Simulation summary

1. Si(100)-(2×1), with one H on each dimer atom, surface Si atom (bonded to 3 Si, and to N of the adsorbate; level with the adsorbate-free surface's top heavy atom) beside the adsorbed product of the step Si-H* + Hf(NEtMe)4 → Si-NEtMe* + HfH(NEtMe)3, coverage 0.85 per nm²: r²SCAN ΔSCF on r²SCAN+rVV10 geometries (remark: the product may have lower forms) Si 2p3/2 XPS binding energy referred to the vacuum level of the surface before adsorption and calibrated to a single measured peak 104.38 eV, Si 2p3/2 chemical shift referenced to the substrate's own Si 2p3/2 line 0.53 eV, initial-state component of the Si 2p3/2 binding energy shift with respect to the substrate line 0.23 eV, screening component of the substrate-referenced silicon 2p3/2 binding-energy shift 0.30 eV
2. clean (010) face of orthorhombic NiSi (Pnma, shortest axis b), surface Si atom (bonded to 4 Ni and Si, and to I of the adsorbate; 0.1 Å above the adsorbate-free surface's top heavy atom) beside reacted SiH2I2 (split into SiH2 (on Ni and Si), I (on Ni) and I (on Si)), surface coverage 0.89 nm⁻²: PBEsol ΔSCF on r²SCAN+rVV10 geometries (remark: its lab check passed, but had no case like this; the thin slab distorts; the surface is metastable, as it has a lower form; other products may be lower) Si 2p3/2 BE (vs. EF, one-point calibration to experiment) 99.85 eV, Si 2p3/2 chemical shift referenced to the substrate's own Si 2p3/2 line 0.09 eV
3. amorphous SiO2 after drying, with 1.4 free OH/nm² and exposed, strained Si centers, Si atom (bonded to 3 C and N) of intact adsorbed SiMe3(NEt2), surface coverage 0.69 nm⁻²: HSE06 ΔSCF on r²SCAN+rVV10 geometries (remark: its lab check passed, but had no case like this; one small patch, and a learned potential made the glass; the surface is metastable, as it has a lower form) Si 2p3/2 XPS binding energy referred to the vacuum level of the surface before adsorption and calibrated to a single measured peak 107.26 eV, Si 2p3/2 chemical shift referenced to the substrate's own Si 2p3/2 line -1.59 eV
4. bare CoSi2(111), ending in a Si-Co-Si trilayer, surface Si atom (bonded to 4 Co and 2 Si, and to O of the adsorbate; 3.1 Å below the adsorbate-free surface's top heavy atom) beside reacted O3 (split into 2 × O (on Si) and O (on Co and Si)), coverage 0.91 per nm²: r²SCAN ΔSCF on r²SCAN+rVV10 geometries (remark: its lab check passed, but had no case like this; other products may be lower) Si 2p3/2 BE (vs. EF, one-point calibration to experiment) 100.08 eV, Si 2p3/2 chemical shift referenced to the substrate's own Si 2p3/2 line 0.69 eV, initial-state component of the Si 2p3/2 binding energy shift with respect to the substrate line 0.55 eV, screening component of the substrate-referenced silicon 2p3/2 binding-energy shift 0.14 eV
5. (0001)-oriented β-Si3N4 with surface concentrations of 6.0 × 10¹⁴ NH2/cm² and 6.0 × 10¹⁴ NH/cm², Si atom (in C2H9N2Si; bonded to H and 2 N, and to N of the surface) of the adsorbed product of the step N-SiH(NMe2)2* + NH3 → N-SiH(NH2)(NMe2)* + HNMe2 (earlier: SiH(NMe2)3 binds at N-H and loses NMe2 as HNMe2), surface coverage 0.67 nm⁻²: HSE06 ΔSCF on r²SCAN+rVV10 geometries (remark: its lab check passed, but had no case like this; the product may have lower forms) Si 2p3/2 XPS binding energy referred to the vacuum level of the surface before adsorption and calibrated to a single measured peak 105.12 eV, Si 2p3/2 chemical shift referenced to the substrate's own Si 2p3/2 line 0.44 eV